DFT results

Cu_5 cluster on the clean m-WO₃(001) surface, most stable three-dimensional or standing geometry
functional: r2SCAN+rVV10
shortest Cu-Cu distance within the cluster: 2.30 Å
shortest distance to a surface O atom: 1.86 Å
net Bader charge on the cluster: 1.66 e
net Hirshfeld spin moment on the cluster: 0.7 μB
adhesion energy against the free cluster frozen in this shape (positive if bound): 6.37 eV